r2SCAN+rVV10 run on monoclinic CsNaSrCl4 (space group P2_1/m) finished: effective hole mass parallel to b = 1.1 m0
r²SCAN run on monoclinic K5ReO6 (space group C2/m) finished: m* of holes at 10° from the normal to (100) = 8.3 m0, hole mass 10° off the c-axis = 9.1 m0, effective hole mass parallel to b = 24 m0
r²SCAN run on rhombohedral K4Au3I (space group R-3m) finished: valence-band hole effective mass within the ab plane = 0.35 m0, c-axis hole effective mass = 0.44 m0
r²SCAN run on rhombohedral Y4Ti3SnO14 (space group R-3m) finished: valence-band hole effective mass within the ab plane = 1.5 m0, c-axis hole effective mass = 3.7 m0
r2SCAN+rVV10 run on triclinic C36H26N8 (space group P-1) finished: hole effective mass at 10° from [110] = 0.47 m0, hole effective mass at 13° from [1−10] = 3.1 m0, hole eff. mass (3° from ab-plane normal) = 17 m0
r2SCAN+rVV10 run on rhombohedral FrAcSe2 (space group R-3m) finished: valence-band hole effective mass within the ab plane = 1.3 m0, c-axis hole effective mass = 1.8 m0
r2SCAN+rVV10 run on C26H24Cl6Ga2P2 (space group P-1) finished: hole mass mh at 18° off the b-axis = 3.4 m0, m* of holes at 26° from the normal to (100) = 5.8 m0, hole effective mass at 13° from [1−11] = 20 m0
r2SCAN+rVV10 run on Rb2LiInP2 (space group Ibam) finished: hole effective mass along the a axis = 0.52 m0, c-axis hole effective mass = 0.83 m0, effective hole mass parallel to b = 5.2 m0
r2SCAN+rVV10 run on tachyhydrite (CaMg2Cl6·12H2O) finished: valence-band hole effective mass within the ab plane = 17 m0, c-axis hole effective mass = 50 m0
r²SCAN run on KRhF6 (space group R-3) finished: c-axis hole effective mass = 31 m0
r2SCAN+rVV10 run on tetragonal RbTl2I3 (space group I4/mmm) finished: valence-band hole effective mass within the ab plane = 0.44 m0, c-axis hole effective mass = 3.4 m0
r2SCAN+U run on triclinic BaCr2(SeO3)4 (space group P-1) finished: hole mass mh at 3° off the b-axis = 4.3 m0, hole effective mass at 9° from [10−1] = 8.5 m0, hole effective mass at 14° from [101] = 27 m0
r²SCAN run on trigonal Au7P10I (space group P-31m) finished: valence-band hole effective mass within the ab plane = 0.46 m0, c-axis hole effective mass = 7.7 m0
r²SCAN run on monoclinic sodium beryllate (Na2BeO2) (space group P2_1/c) finished: hole effective mass at 8° from [10−1] = 8.8 m0, effective hole mass parallel to b = 28 m0, hole effective mass at 22° from [101] = 39 m0
r²SCAN run on orthorhombic AgCuZrS3 (space group Cmcm) finished: hole effective mass along the a axis = 0.31 m0, c-axis hole effective mass = 1.1 m0
r2SCAN+rVV10 run on monoclinic Rb3InBr6 (space group P2_1/c) finished: hole eff. mass (4° from ab-plane normal) = 7.3 m0, effective hole mass parallel to b = 12 m0, mh* (4° from a) = 15 m0
r²SCAN run on monoclinic SrCaGeS4 (space group P2_1/m) finished: effective hole mass parallel to b = 0.39 m0, hole effective mass at 16° from [101] = 3.0 m0, hole effective mass at 5° from [10−1] = 4.5 m0
r2SCAN+rVV10 run on C6H15Cu6NS5 (space group P-1) finished: hole effective mass at 10° from [110] = 2.1 m0, hole effective mass at 20° from [1−10] = 4.6 m0, hole eff. mass (17° from ab-plane normal) = 5.7 m0
r2SCAN+rVV10 run on monoclinic NaPb2ICl4 (space group C2/m) finished: hole effective mass at 11° from [101] = 0.41 m0, effective hole mass parallel to b = 1.2 m0, hole effective mass at 16° from [10−1] = 1.6 m0
r2SCAN+rVV10 run on hexagonal CeHoH2I4 (space group P-6m2) finished: valence-band hole effective mass within the ab plane = 14 m0
r2SCAN+rVV10 run on K3CeSm3S8 (space group R-3m) finished: valence-band hole effective mass within the ab plane = 1.1 m0, c-axis hole effective mass = 8.7 m0
r2SCAN+rVV10 run on rhombohedral Rb2K2HgP2 (space group R-3m) finished: valence-band hole effective mass within the ab plane = 2.4 m0, c-axis hole effective mass = 2.7 m0
r²SCAN run on orthorhombic La2O2(O2) (space group Immm) finished: effective hole mass parallel to b = 1.3 m0, c-axis hole effective mass = 2.0 m0, hole effective mass along the a axis = 2.5 m0
r²SCAN run on tetragonal thallium metaperiodate (TlIO4) (space group I4_1/a) finished: valence-band hole effective mass within the ab plane = 3.7 m0, c-axis hole effective mass = 4.1 m0